Computed values

MnCu5P (P4/mmm) was studied in GGA-PBEsol, where its cell volume per atom equals 12.6 Å3/atom.
Mn₂Pd₃Fe₃ (Pmmm, no. 47) (-0.8% biaxial strain in the (001) plane) was studied in r²SCAN (remark: not the ground state), where its magnetic moment per atom equals 2.27 Bohr magnetons per atom.
Within HSE, Pb5HgSe6 (C2/m) (-0.75% biaxial strain in the (001) plane) is found to have a lattice constant a of 7.436 angstrom, a lattice parameter b of 12.77 angstrom, a c lattice constant of 7.584 angstrom, a calculated density of 8.374 g cm⁻³, an average nearest-neighbor distance of 2.948 angstrom and a minimum distance from Pb to its nearest neighbors of 2.978 angstrom.
UCs₂O₂Cl₄ (C2/m, no. 12) was studied in HSE, where its calculated bandgap equals 4.20 eV.
Within r²SCAN, Sn₅Cu₂Ag (Cm, no. 8) is found to have a calculated density of 7.812 g cm⁻³, an average nearest-neighbor distance of 2.797 angstrom, a lattice constant a of 8.355 angstrom, a lattice parameter b of 3.242 angstrom, a c lattice constant of 13.17 angstrom and a conventional unit-cell parameter β of 99.21 deg.
IrNi5 (P-62m) (+1.5% biaxial strain in the (0001) plane, other dimensions held) was studied in LDA, where its E_strain equals 9.224 meV per atom and its avg. in-plane stress (+ = tension) equals 8.603 GPa.
CoCr₄Zr (P4/mmm, no. 123) was studied in SevenNet-l3i5 (machine-learned potential), where its softest optical mode frequency at q = 0 (negative if unstable) equals 93.74 cm⁻¹.
BiSn₂Ag₆Ni₃ (P3m1, no. 156) (on the lattice of Ni3Cu6Sn2Bi) was studied in GGA-PBEsol, where its density of states N(E) averaged over approximately E_F ± 0.4 eV equals 0.352 states/eV per atom.
Al₃NiRu₂ (P4/mmm, no. 123) (+0.8% uniaxial strain along [001]) was studied in AM05, where its cell volume per atom equals 12.8 Å3/atom.
Within LDA, SnAg₂Rb₂Se₄ (C222, no. 21) is found to have a CBM effective mass of 0.18 m_e.
Al₆NiPtTi₄ (Imm2, no. 44) (-0.5% biaxial strain in the (001) plane) was studied in vdW-DF-cx, where its density of states N(E) averaged over approximately E_F ± 0.4 eV equals 0.701 states/eV per atom.
Within PET-OMAD-S (machine-learned potential), Ba2In (P-62m) is found to have a softest optical mode frequency at q = 0 (negative if unstable) of 39.90 cm⁻¹.
Within r²SCAN, AuAlS2 (I-42d) is found to have a harmonic average of the effective mass of holes over crystal directions of 0.800 m_e.
TiW2Mo4Al (R3m) (+1% uniaxial strain along [0001]) was studied in PET-OMat-S (machine-learned potential), where its cell volume per atom equals 15.8 Å3/atom.
WNbNaO₆ (P4̄2₁m, no. 113) (+0.5% biaxial strain in the (001) plane) was studied in evGW0@r2SCAN, where its calculated smallest direct gap equals 4.172 eV.
Within PET-OMAD-S (machine-learned potential), Zn₂Ag₂Sr₃As₄ (P3̄m1, no. 164) is found to have an elastic tensor component C44 of 28.59 GPa, a ν_H of 0.259, an aggregate compressional wave velocity V_P of 4.079 km/s, a transverse elastic wave velocity in the polycrystal of 2.326 km/s and a θ_D from elastic constants of 269.3 K.
Within LDA, PtFeF₆ (P3̄1c, no. 163) (spins ferromagnetic) (remark: doubtful: it includes the strain energy of another functional's geometry) is found to have a ΔE_f of -1.82 eV per atom.
Within LAK, Sn₂InPd₃ (P6̄m2, no. 187) (at 4 GPa) is found to have a density of states N(E) averaged over approximately E_F ± 0.2 eV of 0.412 states/eV per atom.
Within PET-OMat-S (machine-learned potential), Sn₂RhNiLa (P4/nmm, no. 129) is found to have a bulk modulus of 98 GPa.
Within TASK, kesterite ZnCu₂SiS₄ (on the lattice of Cu2ZnGeS4) is found to have a calculated bandgap of 2.56 eV. When unstrained ZnCu2SiS4 (wurtz-stannite, Pmn21) is measured, the band gap is 2.97 eV (300 K, indirect).
AlBr₂I (C2/m, no. 12) was studied in r2SCAN+D3(BJ), where its bulk modulus equals 19 GPa.
HgK₂Se₂ (C2/m, no. 12) was studied in PET-OMat-S (machine-learned potential), where its softest optical mode frequency at q = 0 (negative if unstable) equals 17.09 cm⁻¹.
CrVNb₂ (P4/mmm, no. 123) was studied in GGA-PBEsol, where its θ_D from elastic constants equals 263.6 K.
Within evGW0@r2SCAN, Ga₂Mg₃P₄ (C2/c, no. 15) (at 6 GPa) is found to have a calculated bandgap of 1.36 eV.
Within SevenNet-0 (machine-learned potential), Zr₅Sc (Cm, no. 8) is found to have a Hill shear modulus of 7.48 GPa, an aggregate Young's modulus Y (VRH) of 21.76 GPa, a ν_H of 0.455, an aggregate compressional wave velocity V_P of 3.924 km/s, a transverse elastic wave velocity in the polycrystal of 1.127 km/s and a θ_D from elastic constants of 133.5 K.
Co5WSi4 (P4/mmm) was studied in GGA-PBEsol, where its density of states N(E) averaged over approximately E_F ± 0.2 eV equals 0.659 states/eV per atom, its DOS spin polarization near E_F equals -3.55 %, its Hill shear modulus equals 78.04 GPa, its aggregate Young's modulus Y (VRH) equals 211.7 GPa, its elastic tensor component C11 equals 369.2 GPa and its elastic tensor component C12 equals 134.9 GPa.
Within HSE, MoZrHf₂Se₈ (C2/m, no. 12) (remark: doubtful: a missing or small moment may come from starting with too little spin, or none) is found to have a maximum local spin moment of 0.000 μ_B.
BiYO₂Te (P2₁/m, no. 11) was studied in MACE-MPA-0 (machine-learned potential), where its bulk modulus equals 58 GPa.
Within GGA-PBEsol, wolframite-type TaScO₄ (+2.4% uniaxial strain along [010]) is found to have a cell volume per atom of 11.7 Å3/atom.
SrCuInS3 (Cmcm) (-0.5% uniaxial strain along [001]) was studied in HSE, where its calculated bandgap equals 1.61 eV.
Within r2SCAN+D3(BJ), C7H7N5O2S (P-1) (at 6 GPa) is found to have a softest optical mode frequency at q = 0 (negative if unstable) of 70.94 cm⁻¹.
Within r²SCAN, AmCl₃ (P6₃/m, no. 176) is found to have a magnetic moment per atom of 1.50 Bohr magnetons per atom.